Simulation summary

Task: estimate the BLYP result for a 2D form of niobium disulphide (NbS₂).
Answer: work function 5.78 eV

Task: estimate the rSCAN result for a 2D form of titanium rhenium sulfide (TiReS₄).
Answer: work function 6.00 eV

Q: What does r2SCAN give for a sheet of TaTeSe (+0.8% uniaxial strain in its plane, at right angles to a shortest lattice vector)?
A: The work function is 5.18 eV.

Q: What does PBEsol give for a 2D form of CoTiO₂Br₂ (remark: doubtful)?
A: The work function is 5.73 eV.